First-principles data

According to r2SCAN+rVV10, Ga2GeSb [Cm] has a heat of formation of -0.03 eV atom⁻¹.
According to r2SCAN meta-GGA, Ba7Ir5Ni5O30Rb3 [P3m1] has a heat of formation of -1.69 eV atom⁻¹.
At the r2SCAN meta-GGA level, indium titanium tungsten nitride (InTiWN2) [P3m1] shows a heat of formation of -0.61 eV atom⁻¹.
At the r2SCAN meta-GGA level, the Fe-Ga-Al compound FeGaAl2 [P42/mnm] shows a heat of formation of -0.20 eV atom⁻¹.
According to r2SCAN+U, praseodymium europium titanium oxide (PrEuTiO4) [Pccn] has a heat of formation of -3.37 eV atom⁻¹.
According to r2SCAN+rVV10, gallium carbide (GaC) [C2] has a heat of formation of 0.03 eV atom⁻¹.
At the r2SCAN+rVV10 level, mercury nickel selenide (HgNiSe2) [P21/c] shows a heat of formation of -0.23 eV atom⁻¹.
At the r2SCAN+U level, lithium manganese oxide (Li6MnO4) [P-42m] shows a heat of formation of -1.94 eV atom⁻¹.
According to r2SCAN meta-GGA, Bi2CrS6Sb [P21/m] has a heat of formation of -0.54 eV atom⁻¹.
According to r2SCAN meta-GGA, chalcopyrite zinc germanium phosphide has a heat of formation of -0.29 eV atom⁻¹. Experiment gives ZnGeP2 (I-42d) a formation enthalpy of -96.7 kJ/mol.
At the r2SCAN meta-GGA level, zirconium tin silicide (Zr6SnSi2) [I4/mcm] shows a heat of formation of -0.71 eV atom⁻¹.
According to r2SCAN+rVV10, YGaO2 [R-3m] has a heat of formation of -2.80 eV atom⁻¹.
According to r2SCAN meta-GGA, indium carbide (In3C) [P-3] has a heat of formation of 0.05 eV atom⁻¹.
At the r2SCAN+rVV10 level, TiTeF8 [P21/c] shows a heat of formation of -2.94 eV atom⁻¹.
At the r2SCAN meta-GGA level, BBe2LiO4 [I-4] shows a heat of formation of -2.68 eV atom⁻¹.
According to r2SCAN meta-GGA, Cu4WO5 [P-42m] has a heat of formation of -1.19 eV atom⁻¹.
According to r2SCAN meta-GGA, strontium vanadium silicide (SrV3Si2) [P4/mmm] has a heat of formation of -0.28 eV atom⁻¹.
According to r2SCAN+rVV10, Ag2Nb2S5 [Pnma] has a heat of formation of -0.84 eV atom⁻¹.
At the r2SCAN meta-GGA level, hafnium titanium nitride (HfTi2N4) [C2/c] shows a heat of formation of -1.65 eV atom⁻¹.
According to r2SCAN meta-GGA, zirconium titanium silicide (ZrTi2Si) [I41/amd] has a heat of formation of -0.61 eV atom⁻¹.
According to r2SCAN meta-GGA, CaHO9ScSi3 [P-1] has a heat of formation of -3.07 eV atom⁻¹.
At the r2SCAN+rVV10 level, Au2ISb [P-3] shows a heat of formation of -0.04 eV atom⁻¹.
According to r2SCAN+rVV10, CuN3Si2 [Cmc21] has a heat of formation of -0.92 eV atom⁻¹.
At the r2SCAN meta-GGA level, ruthenium aluminum germanide (RuAl2Ge) [Pna21] (non-spin-polarized) shows a heat of formation of -0.36 eV atom⁻¹.